DFT results

Calculations on AlH(Me-amd) adsorbed on Al/Ni-terminated NiAl(110) (Me-amd: N,N'-dimethylacetamidinate) with rev-vdW-DF2 yield a C-C bond length within the adsorbate of 1.50 Å and a Al-H bond length within the adsorbate of 1.85 Å.

With rev-vdW-DF2, we obtain for Co(tmeda)(C2H5)Cl adsorbed on Co(0001) (tmeda: tetramethylethylenediamine) (remark: some starts fell apart, so it may be short-lived) a C-C bond length within the adsorbate of 1.53 Å, a Co-N bond length within the adsorbate of 2.24 Å, a longest C-N bond length within the adsorbate of 1.49 Å and a Co-Cl bond length within the adsorbate of 2.44 Å.

With rev-vdW-DF2, we obtain for Al(N(CH3)2)(Me-amd) adsorbed on Al-terminated θ-CuAl2(001) (Me-amd: N,N'-dimethylacetamidinate) a C-C bond length within the adsorbate of 1.53 Å.

Calculations on Ni(tmeda)Cl adsorbed on Ni-terminated δ-Ni2Si(100) (axes b < a < c) (tmeda: tetramethylethylenediamine) with rev-vdW-DF2 (remark: some starts fell apart, so it may be short-lived) yield a C-C bond length within the adsorbate of 1.52 Å and a Ni-Cl bond length within the adsorbate of 2.33 Å.

Calculations on CH3CH2CH2CH3 on Mo(110) with rev-vdW-DF2 yield a C-C bond length within the adsorbate of 1.52 Å.

Calculations on CH3CH2CH2CH3 on Ru(0001) with rev-vdW-DF2 yield a C-C bond length within the adsorbate of 1.52 Å.

With rev-vdW-DF2, we obtain for Ru(Me-amd) adsorbed on Al-terminated RuAl(100) (Me-amd: N,N'-dimethylacetamidinate) a C-C bond length within the adsorbate of 1.51 Å.

With rev-vdW-DF2, we obtain for SiCl3OCH(CH3)2 on the Si-terminated C49-TiSi2(021) surface (a < c < b) a C-C bond length within the adsorbate of 1.52 Å, a C-O bond length within the adsorbate of 1.47 Å, a O-Si bond length within the adsorbate of 1.61 Å and a longest Si-Cl bond length within the adsorbate of 2.06 Å.